First-principles data

formula, symmetry, case, theory, remark, result
"aqueous Si(OSiH3)(NH2)2-NHSiH3 + H3PO4 + H3O⁺ reaction (Si–N cleavage, silicon oxynitride cluster model)", -, "extra explicit H2O: 3, etchant: 1 mol/L, preassociated, mechanism: associative", ωB97M-V/SMD//B3LYP-D4, "this method missed its lab check; probably overstates the barrier, as another protonated group would leave first; ωB97M-V's Si-N barriers are far below those from measured etch rates", contribution of the gas-phase electronic energy to Δ‡G at T = 25 °C 130.6 kJ mol⁻¹; implicit-solvent correction to the activation free energy at 25 °C -105.1 kJ mol⁻¹; ZPE contribution to ΔG‡ at 25 °C 6.8 kJ mol⁻¹; thermal enthalpy correction to ΔG‡ (excluding ZPE) at 25 °C -4.3 kJ mol⁻¹; activation entropy term −TΔS‡ at 25 °C 9.2 kJ mol⁻¹
Pt diffusion along the coincidence interface of Cu(111) with β-Si3N4(0001), -, "9:1 surface unit cells, twist angle 0°, in-plane strain in Si3N4 of -0.3% and -0.3%", r2SCAN meta-GGA, this method missed its lab check; an idealized interface, "vacancy-mediated migration barrier of substitutional Pt on Cu sites along [-101], as an Pt–vacancy pair 1.35 eV; vacancy-mediated migration barrier of substitutional Pt on Cu sites along [1-21], as an Pt–vacancy pair 1.35 eV"
amorphous SiO_x network with stoichiometry x = 1.5 (represented by Si44O66), -, "one HF molecule, at one cell's bottleneck, in a ring of 8 Si and 7 O atoms, centred 1.81 Å from the nearest atom of the undisturbed glass, closest contact H to O 1.68 Å", rev-vdW-DF2 on r²SCAN+rVV10 geometries, not checked against measurements; the glass is a bond-switching model, "Ea for permeation (highest transition state on the easiest route through the glass vs. the free gas) 0.59 eV; activation energy for diffusion, from the most stable site to the top of the easiest path through the glass 1.11 eV"
aqueous cleavage of the Ti-N bond of Ti(OH)3-NHTi(OH)3 (a cluster model of the oxidised surface of a nitride of Ti) by HF2⁻ with NH4⁺, -, "reactants plus 3 explicit H2O, preformed etchant complex conc. 1 M, incoming group attaches to the metal first", ωB97M-V/C-PCM//B3LYP-D4, "this method missed its lab check; the change with temperature is unreliable; rough, as its top isn't a saddle; the metal has fewer neighbors than in many solids, so may react far more easily than its film; the metal may hold too few waters; ωB97M-V's barriers on metals are below measured ones; forms with a further bridge, which can be much lower, were left out", per-bond log10 TST rate (rate in s⁻¹) for 1 M preassociated etchant at T = 80 °C 8.8
GaAs(110) (clean surface), -, "Xe atom (no bond to the surface) of reacted XeF2 (split into Xe (with no bond to the surface), F (on Ga) and F (on As)), coverage 0.74 × 10¹⁴ cm⁻²", HSE06 ΔSCF on r²SCAN+rVV10 geometries, "its lab check passed, but had no case like this; other products may be lower", "Xe 3d5/2 core-level binding energy (CLBE, from the surface's pre-adsorption vacuum level, aligned to one measured peak) 675.14 eV"
"In2O3(111) (bixbyite, clean surface)", -, "Cl atom (in Cl3Zr; bonded to Zr) of reacted ZrCl4 (split into Cl3Zr (on In and O) and Cl (on In)), coverage 0.56 × 10¹⁴ cm⁻²", PBEsol ΔSCF on r²SCAN+rVV10 geometries, "its lab check passed, but had no case like this; other products may be lower", "Cl 2p3/2 core-level binding energy (CLBE, from the surface's pre-adsorption vacuum level, aligned to one measured peak) 203.69 eV"
"Y diffusion in the fcc Rh matrix, away from grain boundaries", -, -, RPBE, the same calculation in r2SCAN missed its lab check, Q (formation + migration) 2.90 eV
o-hafnium(IV) oxide, Pca2_1, "Si–H defect pair (Si(Hf)–H(i)), charge 0, spin 1/2, about C1 symmetry, nucleus: O with 1 H at 1.00 Å and 3 Hf at 2.16 to 2.26 Å, 2.8 Å from the atom with the most spin", HSE06 hybrid DFT, this charge is never the stable one; the electron may be partly the host's own, oxygen-17 hyperfine interaction tensor eigenvalue closest to zero -50.4 MHz; ¹⁷O principal hyperfine coupling constant (middle by magnitude) -50.5 MHz; largest-magnitude principal value of the ¹⁷O hyperfine tensor -97.6 MHz; core-polarisation term of the isotropic ¹⁷O HFCC 12.3 MHz